First-principles data

## rhombohedral CrMoN$_{2}$ [R$\bar{3}$m, no. 166]
LAK results
remark: not the ground state
density of states within about 0.2 eV of the Fermi level: 0.411 states/eV per atom
mean Fermi velocity: 4.924 10⁵ m/s
spin polarisation near the Fermi level: 26.40 %
largest spin moment on one atom: 2.778 μB

## trigonal BAlNP [P3m1, no. 156]
PBEsol results
remark: without LO-TO splitting
highest zone-center phonon frequency: 887 cm⁻¹

## rhombohedral HfTiN$_{2}$ [R3m, no. 160]
PBE results
volume: 13.5 Å³ per atom

## trigonal SrZnO$_{2}$ [P3m1, no. 156], P = 0.5 GPa
LDA results
mean electron effective mass: 0.23 electron masses

## monoclinic Hf$_{2}$Zr$_{2}$S$_{7}$Se [Cm, no. 8]
PET-MAD-S 1.6 (machine-learned potential) results
remark: without LO-TO splitting
highest zone-center phonon frequency: 322 cm⁻¹

## trigonal MoCo$_{2}$Si$_{6}$ [P$\bar{3}$m1, no. 164], P = 5 GPa
rev-vdW-DF2 results
density of states within about 0.2 eV of the Fermi level: 0.359 states/eV per atom

## cubic Rh [Fm$\bar{3}$m, no. 225]
PBEsol results
elastic constant C44: 213.4 GPa
Poisson's ratio (Hill average): 0.253
longitudinal speed of sound in a polycrystal: 6.492 km/s
transverse speed of sound in a polycrystal: 3.733 km/s
elastic Debye temperature: 517.9 K
measured: C44 = 184 GPa (fcc, 300 K), Poisson's ratio = 0.27, longitudinal speed of sound = 6190 m/s, or 6.19 km/s, transverse speed of sound = 3470 m/s, or 3.47 km/s, Debye temperature = 480 K (fcc)

## ZrSiC2 [P3m1]
revPBE results
remark: doubtful
hole mass (harmonic mean over directions): 1.180 m_e

## tausonite (SrTiO$_{3}$), -1.6% [111] uniaxial strain
PET-OMAD-S (machine-learned potential) results
energy relative to the unstrained cell: 2.639 meV/atom
uniaxial stress, positive in tension: -4.533 GPa

## orthorhombic In$_{2}$GaBi$_{3}$ [Imm2, no. 44]
r2SCAN results
remark: doubtful: it includes the strain energy of another functional's geometry
formation energy: -0.04 eV per atom

## orthorhombic MnPtTe$_{2}$ [Pmma, no. 51], under uniaxial strain of +2% in the [100] direction, other dimensions fixed
vdW-DF-cx results
density of states within about 0.2 eV of the Fermi level: 0.657 states/eV per atom
spin polarisation near the Fermi level: -19.15 %
largest spin moment on one atom: 3.307 μB

## tetragonal Ge$_{3}$Si [P$\bar{4}$m2, no. 115], +0.75% [100] uniaxial strain
PBE results
remark: without LO-TO splitting
highest zone-center phonon frequency: 383 cm⁻¹

## orthorhombic Zr$_{3}$Ta$_{3}$Ga$_{4}$ [Amm2, no. 38], (001) biaxial strain, ε = -0.8%
PET-OMat-S (machine-learned potential) results
energy relative to the unstrained cell: 2.042 meV/atom
mean in-plane stress, positive in tension: -2.268 GPa

## monoclinic In$_{3}$Ga$_{5}$N$_{8}$ [Pm, no. 6], (001) biaxial strain, ε = +0.5%
PBEsol results
energy relative to the unstrained cell: 0.559 meV/atom
mean in-plane stress, positive in tension: 1.525 GPa

## rhombohedral GeBi$_{2}$Se$_{2}$Te$_{2}$ [R3m, no. 160]
rVV10 results
volume: 31.3 Å³ per atom

## rhombohedral ZrTaHf$_{2}$N$_{4}$ [R$\bar{3}$m, no. 166]
PBEsol results
computed band gap: 0.00 eV

## rhombohedral LiVF$_{3}$ [R$\bar{3}$, no. 148], (0001) biaxial strain, ε = -1%
PBEsol results
strain normal to the (0001) plane: 0.804 %

## SnSe, sheet, +1.2% biaxial strain in its plane
r2SCAN results
electron affinity: 3.21 eV

## NaCa3VO6 [R-3c]
r2SCAN results
largest spin moment on one atom: 0.000 μB

## hexagonal close-packed Pd, (10$\bar{1}$0) biaxial strain, ε = -2%
PBEsol results
computed band gap: 0.00 eV
measured: unstrained Pd (Fm-3m): band gap = 0 eV (a metal, no gap)

## trigonal MgCd$_{3}$Zn$_{2}$O$_{6}$ [P3m1, no. 156], under +3.38% shear between [11$\bar{2}$0] and [1$\bar{1}$00]
LDA results
computed band gap: 0.00 eV

## tetragonal Ba$_{2}$SrCaTi$_{4}$O$_{12}$ [I4/mmm, no. 139]
PBEsol results
computed band gap: 1.77 eV

## t-HfO$_{2}$, (001) biaxial strain, ε = -3.6%
PBEsol results
remark: doubtful
energy relative to the unstrained cell: 57.99 meV/atom

## tetragonal PbSrZrSnO$_{6}$ [P4/mmm, no. 123]
PBE results
mean electron effective mass: 0.37 electron masses